Calculated properties

Compound, Theory, Remark, Gibbs adsorption energy within the harmonic approximation at 200 °C and 10 Pa [eV], Gibbs adsorption energy within the harmonic approximation at 300 °C and 10 Pa [eV], Gibbs adsorption energy within the harmonic approximation at 400 °C and 10 Pa [eV]
TaI3 on Si-terminated TaSi2(10-12), rev-vdW-DF2, this method missed its lab check on binding energies; the surface itself rearranges, -3.61, -3.30, -2.99
SiH3Br adsorbed on Si-terminated C54-TiSi2(111), r²SCAN+rVV10//rev-vdW-DF2, "the same calculation in rev-vdW-DF2 missed its lab check on binding energies; a pose with a barely broken bond is lower; some starts fell apart, so it may be short-lived", 0.80, 1.01, 1.23
AlI3 adsorbed on Mo(111), RPBE//rev-vdW-DF2, the same calculation in rev-vdW-DF2 missed its lab check on binding energies, -2.02, -1.75, -1.48
cyclo[CH2CH2CH2CHCH] adsorbed on Ni/Si-terminated NiSi(010) (axes b < a < c), optB88-vdW//rev-vdW-DF2, the same calculation in rev-vdW-DF2 missed its lab check on binding energies, -0.55, -0.26, 0.02
CH3OH adsorbed on Ni-terminated δ-Ni2Si(100) (axes b < a < c), optB88-vdW//rev-vdW-DF2, the same calculation in rev-vdW-DF2 missed its lab check on binding energies, 0.33, 0.56, 0.79
HF adsorbed on Si-terminated tetragonal WSi2(112), RPBE//rev-vdW-DF2, the same calculation in rev-vdW-DF2 missed its lab check on binding energies, 0.85, 1.04, 1.23
PF3 adsorbed on the Al/Co termination of CoAl(110), r²SCAN+rVV10//rev-vdW-DF2, the same calculation in rev-vdW-DF2 missed its lab check on binding energies; the slab's lower magnetic state isn't used, -1.09, -0.84, -0.59
CH2CHCHCH2 on Rh(111), RPBE//rev-vdW-DF2, the same calculation in rev-vdW-DF2 missed its lab check on binding energies, 0.37, 0.65, 0.93